Simulation summary

When a missing silicon atom complexed with a carbon-on-silicon antisite defect (VSi–CSi) in 3C-SiC (F-43m, #216) (3C polytype, charge -1, spin 3/2, about Cs symmetry, nucleus: Si with 4 C at 1.83 to 1.91 Å, 5.13 Å from the atom with the most spin) is calculated with DD-PBE0 on HSE06 geometries (remark: the isotropic part lacks core polarization), the isotropic hyperfine interaction with the ²⁹Si nucleus is 7.77 MHz and the anisotropic part b of the silicon-29 hyperfine interaction (where A∥ = a + 2b) is 0.09 MHz. We ran r2SCAN on HSE06 geometries on palladium incorporated on the indium sublattice (PdIn) in c-In2O3 (charge 0, spin 1/2, on the In site with 6 O at a mean 2.18 Å, about Ci symmetry, nucleus: In with 6 O at 2.14 to 2.24 Å, 3.35 Å from the atom with the most spin, mean of 2 alike, the lower in axial coupling's size of 2 such) and found that its NQCC of ¹¹⁵In is 141 MHz and its spin-up minus spin-down electron count in the atom's Voronoi cell is -0.001 electrons. We ran rev-vdW-DF2 on the reaction NH2* + O* → NH* + OH* on Al-terminated D023-ZrAl3(110) (remark: this method missed its lab check) and found that its E_act vs. separately adsorbed reactants is 1.33 eV. We ran DFT-HSE06 on W_Ga near the a-Al2O3/a-InGaZnO4 interface (0.6 Å into the amorphous InGaZnO4 from interface 2, at a site bonded to 5 O, Fermi level at the VBM of amorphous InGaZnO4, against bcc W and α-Ga) (remark: one site in one model; not converged with the cell's size; a hybrid's energy for a metal is a doubtful reference; not checked against measurements) and found that its defect formation energy in charge state 0 is 1.52 eV. When near-interface H interstitial in HfO2/Si(001) (0.1 Å into the amorphous HfO2 from interface 2, the lower (001) face of Si against HfO2, bonded to 1 O at charge +1, bonded to 1 H at charge -1) is calculated with DFT-HSE06 (remark: one site in one model; a metastable level; its rebonding leaves an atom further out short of a bond; the defect moves or rebonds away from this site; its depth differs with its charge; this method missed its lab check; includes rebonding), the mass-weighted displacement ΔQ between charge states 0 and -1 is 10.0 amu^½ Å. When the Si2H6* → 2 SiH3* step on the Ni/Si-terminated NiSi(111) surface at a precoverage of 1.7 CH2CHCH2 per nm² (lateral cell area: 1.16 nm²) is calculated with harmonic transition-state theory on optB88-vdW//rev-vdW-DF2 (remark: the same calculation in rev-vdW-DF2 missed its lab check on clean surfaces' barriers; the saddle has no imaginary mode on a rigid slab; the surface itself rearranges; an earlier saddle may be higher), the common logarithm of the rate constant of the back reaction in s⁻¹ per site, at 300 °C and unit coverages is -2.8 and the log10(s_r) at 300 °C, with s_r the reactive sticking coefficient without blocking by the layer is -1.9. When the gas-phase dissociative ionization e⁻ + Pt(CO)2(py) → Pt(CO)(py)⁺ + CO + 2 e⁻ (py: pyridine) is calculated with PBE0-D3(BJ)//ωB97X-D3(BJ) (remark: not checked against measurements), the E_th (thermochemical, 0 K) is 8.22 eV. When the O-site Cl dopant in a-InGaZnO4 (270 K/ps quench) (O site, originally CN = 4 with r(Zn–O) = 1.87, 1.98 Å and r(In–O) = 2.08, 2.22 Å) is calculated with HSE06 (relaxed in HSE06) (remark: a learned potential made the glass; not checked against measurements; one site in one model; includes a lasting rearrangement of the glass), the ΔE for filling V_O with ½Cl2 (q = 0 → +1, E_F = E_CBM, negative if favorable) is -2.79 eV and the ΔE for filling V_O with ½Cl2 (q = +2 → +1, E_F = E_CBM, negative if favorable) is -3.54 eV.